Calculated properties

tetragonal ordered Zr₀.₇₅Hf₀.₂₅O₂ in #115, (001) biaxial strain, ε = +2% by PBEsol => electron effective mass m* 0.77 mₑ
In4Al2P3As3 in P3m1 by RPBE => electron effective mass m* 0.06 mₑ
NaAuBr2 in R-3m, at 0.5 GPa by PBEsol => electron effective mass m* 0.24 mₑ
Hf3ZrO8 in P-42m by GLLB-SC => electron effective mass m* 1.17 mₑ
zinc blende GaP in #216, +4.5% [110]/[001] shear strain by PBEsol (remark: doubtful) => electron effective mass m* 0.19 mₑ; vs experimental value: GaP (F-43m): electron mass = 0.25 m_e (n-type, cyclotron mass, B along [100], pulsed-field cyclotron resonance)
pyrite FeS2 in Pa-3 by BLYP => electron effective mass m* 0.40 mₑ
Zn6S2Se3Te in P3m1, +4.5% shear strain between [0001] and [1-100] by PBE+D3(BJ)+U => electron effective mass m* 0.14 mₑ
monoclinic Sn₃CdO₄ in #12, using the Sn₃GeO₄ cell parameters by rev-vdW-DF2 => electron effective mass m* 0.78 mₑ
tetragonal ordered Ba₀.₅Sr₀.₅HfO₃ in #123 by r²SCAN => electron effective mass m* 0.48 mₑ
SrAl2TiO6 in R32, at 5 GPa by r²SCAN (remark: doubtful) => electron effective mass m* 1.88 mₑ
tetragonal NaLaSn₂O₆ in #121 by PBEsol => electron effective mass m* 0.31 mₑ
tetragonal LaCuOSe in #129, (110) biaxial strain, ε = -1.5% by AM05 (remark: doubtful) => electron effective mass m* 0.45 mₑ
In3AlN4 in Pm, -0.75% biaxial strain in the (100) plane by PBE+D3 => electron effective mass m* 0.09 mₑ
rhombohedral ordered GaP₀.₂₅As₀.₇₅ in #160, -4.5% strain along the [0001] axis, no transverse cell relaxation by PW91 => electron effective mass m* 0.12 mₑ; vs experimental value: GaP0.25As0.75 (alloy, F-43m): electron mass = 0.15 m_e (5.7e+18 carriers per cm³, 300 K, n-type, reflectivity and Faraday rotation)
tetragonal Ag₈O₃S in #111 by PBE (remark: doubtful: the gap is so narrow that the bands may be inverted) => electron effective mass m* 0.43 mₑ
orthorhombic LuYIn₂O₆ in #44 by r²SCAN+D3(BJ) => electron effective mass m* 0.38 mₑ